[LDA] AuNi2La2 (#65): N(E) within ~0.4 eV of E_F = 0.785 states/eV per atom
[r²SCAN] GaIn4Hf2 (#127), (100) facet, 5.0 Å thin film: calculated band gap = 0.00 eV
[PET-OMAD-S (machine-learned potential)] In4PAs3 (Pmn21), neutral As vacancy (site 1 of 3), 32-atom cell, from the pure elements: E_f = 2.15 eV
[LDA] Mg2SeI2, two-dimensional (2D) nanosheet: calculated largest energy gap near the Fermi level = 2.507 eV, calculated HOMO-LUMO energy gap ΔE_HL = 2.507 eV
[HSE06] TiSiO4, (010) film, about 9 Å thick (on the ordered crystal's own axes), with S for the outermost O: calculated band gap = 1.58 eV
[HISS] Sn2Sc6O (#164), (0001) facet, 20.4 Å thin film: N(E) within ~0.2 eV of E_F = 0.743 states/eV per atom
[r²SCAN] cubic GaPu3, (311) facet, 8.0 Å thin film (remark: not the ground state): net magnetic moment μ = 4.53 μB/atom
[MACE-MPA-0 (machine-learned potential)] Ta2LaN4 (#63), Y incorporated on the La sublattice, 1-in-6 replacement: ΔE_sub = -0.25 eV
[LDA] CoFeLa2Ge4 (#6): net magnetic moment μ = 0.00 μB/atom
[HSE06] Ga3Pt4Ba2Sb (#21), Sr incorporated on the Ba sublattice, 1-in-6 replacement: N(E) within ~0.4 eV of E_F = 0.314 states/eV per atom
[HISS] ordered HgS0.5Se0.5 (#122), (110) facet, 12.7 Å thin film: calculated band gap = 1.35 eV
[PET-OMat-S (machine-learned potential)] Zn3BeSe4 (#160), (11-20) facet, 9.7 Å thin film: surface energy σ = 0.28 J/m^2